Computed values

Crystal & Symmetry & System & measured & Functional & Remark & Result \\
\hline
Zr4Li & C2/m & - & - & PET-OMAD-S (machine-learned potential) & - & lowest zone-center optical phonon frequency (negative if imaginary) 62.17 cm^-1 \\
IrInF₆ & R-3m & - & - & DFT (PBEsol) & - & lowest zone-center optical phonon frequency (negative if imaginary) -26.06 cm^-1 \\
MgBe₃S₃Se & Pmm2 & - & - & DFT (PBEsol) & - & lowest zone-center optical phonon frequency (negative if imaginary) 98.39 cm^-1 \\
MnAu₃ & I4/mmm & - & - & DFT (r2SCAN) & not the ground state & lowest zone-center optical phonon frequency (negative if imaginary) 51.48 cm^-1 \\
Sn₅GeSe₆ & C2/m & - & - & MACE-MPA-0 (machine-learned potential) & - & lowest zone-center optical phonon frequency (negative if imaginary) -52.05 cm^-1 \\
MgPb₂SnS₄ & C2/m & - & - & DFT (r2SCAN) & - & lowest zone-center optical phonon frequency (negative if imaginary) 48.96 cm^-1 \\
Sn₅Se₂Te₃ & Immm & - & - & PET-OMat-S (machine-learned potential) & - & lowest zone-center optical phonon frequency (negative if imaginary) -57.58 cm^-1 \\
CaRhCl₆ & R-3 & - & - & SevenNet-l3i5 (machine-learned potential) & - & lowest zone-center optical phonon frequency (negative if imaginary) 79.93 cm^-1 \\
Mg₄La₄CdHg₃In₄ & P-43m & - & - & PET-OMat-S (machine-learned potential) & - & lowest zone-center optical phonon frequency (negative if imaginary) 30.21 cm^-1 \\
La4Ni8CuAgSb6 & I-42m & - & - & SevenNet-0 (machine-learned potential) & - & lowest zone-center optical phonon frequency (negative if imaginary) -30.62 cm^-1 \\
Ba4Ge2N4Br2ICl & P1 & - & - & MACE-MPA-0 (machine-learned potential) & - & lowest zone-center optical phonon frequency (negative if imaginary) 32.50 cm^-1 \\
antiperovskite La3InO & Pm-3m & - & - & DFT (r2SCAN) & - & lowest zone-center optical phonon frequency (negative if imaginary) 87.17 cm^-1 \\
L10 FeNi & P4/mmm & - & - & DFT (PBEsol) & - & lowest zone-center optical phonon frequency (negative if imaginary) 213.0 cm^-1 \\
hafnium titanate & P-42₁m & (001) biaxial strain, ε = -0.8% & HfTiO4 (orthorhombic, Pbcn): refractive index = 2.08 (film, at 550 nm, as deposited, XPS Hf:Ti 0.48:0.52) & DFT (PBEsol) & - & lowest zone-center optical phonon frequency (negative if imaginary) 80.55 cm^-1; average ε∞ 6.180; long-wavelength refractive index n∞ averaged over polarisation directions 2.486; refractive index difference ne − no 0.132 \\
NbNi2Fe & P4/mmm & - & - & DFT (r2SCAN) & - & lowest zone-center optical phonon frequency (negative if imaginary) 134.2 cm^-1 \\
Ag₂MgI₄ & Cmmm & - & - & DFT (r2SCAN) & - & lowest zone-center optical phonon frequency (negative if imaginary) 29.98 cm^-1 \\